Calculated properties

Task: estimate the HSE06 hybrid DFT result for C on B's site next to Mg on B's site in h-BN [P63/mmc] (at the measured lattice, charge -1, spin 1/2, about C1 symmetry, nucleus: B with 3 N at 1.43 to 1.44 Å, 2.47 Å from the atom with the most spin) (remark: this charge is never the stable one; in a test radical the isotropic part was over 25% off the all-electron value).
Answer: boron-11 hyperfine tensor eigenvalue closest to zero -0.61 MHz, intermediate-magnitude principal value of the ¹¹B hyperfine tensor 1.12 MHz, largest-magnitude principal value of the ¹¹B hyperfine tensor 4.50 MHz and core-polarization correction to the ¹¹B Fermi-contact hyperfine coupling -2.65 MHz